Simulation summary

rutile O2Ti [P42/mnm, No. 136], Ru substitutional on Ti, M_tot = 2 μ_B at q = +2, M_tot = 3 μ_B at q = +1 by DD-r2SCAN (remark: depends on the cell's size; the host also self-traps holes; such values missed their lab check) -> vertical optical ionization energy, hole to the valence band, initial charge state +2 1.38 eV
corundum (Al2O3), As substitutional on Al, M_tot = 0 μ_B at q = 0, M_tot = 1 μ_B at q = -1 by HISS (remark: such values missed their lab check) -> vertical photoionisation energy for electron release from charge state -1 5.06 eV, vertical emission energy for radiative capture of a hole by the defect in charge state -1 4.38 eV, vertical optical ionization energy, hole to the valence band, initial charge state 0 9.43 eV
α-quartz SiO2 [P3221], S on O's site next to interstitial H, net spin 0 μB at charge +1 and 1 μB at charge 0, in a metastable form at charge 0 by hybrid DFT (HSE06) (remark: one charge is never the lowest (negative U); such energies were too low in their lab check) -> vertical photoionisation energy for electron release from charge state 0 6.32 eV, vertical emission energy for radiative capture of a hole by the defect in charge state 0 1.50 eV
monoclinic HfO2 [P21/c], Ta on Hf's site next to interstitial H, net spin 0 μB at charge 0 and 1 μB at charge -1 by hybrid DFT (HSE06) (remark: such energies were too low in their lab check) -> vertical photoionisation energy for electron release from charge state -1 1.62 eV